First-principles data

Task: estimate the r2SCAN result for Cs2SrH4 (space group I4/mmm) (on the lattice of Cs2CaH4) (remark: without LO-TO splitting).
Answer: highest zone-center phonon 1310 cm-1

Task: estimate the HSE12 result for monoclinic NaGaAs (space group C2/m) (at 3 GPa) (remark: without LO-TO splitting).
Answer: highest zone-center phonon 285 cm-1

Q: What does PBEsol give for AlSbO4 (space group P21) (remark: without LO-TO splitting)?
A: The highest zone-center phonon is 1013 cm-1.

Q: What does r2SCAN give for AuLuTe2 (space group R-3m, rhombohedral) (remark: without LO-TO splitting)?
A: The highest zone-center phonon is 204 cm-1.

Task: estimate the rVV10 result for HfZr2S2Se4 (space group P3m1) (at 3 GPa) (remark: without LO-TO splitting).
Answer: highest zone-center phonon 316 cm-1

Task: estimate the r2SCAN result for Y2TeSeF2 (space group C2/m) (+0.5% biaxial strain in the (010) plane) (remark: without LO-TO splitting).
Answer: highest zone-center phonon 431 cm-1

Task: estimate the PET-OMat-S (machine-learned potential) result for Fe5Si (space group Cmmm) (remark: without LO-TO splitting).
Answer: highest zone-center phonon 341 cm-1

Task: estimate the PBEsol result for Sc2Ni2Ge (space group Immm) (+3% biaxial strain in the (010) plane, other dimensions held) (remark: without LO-TO splitting).
Answer: highest zone-center phonon 255 cm-1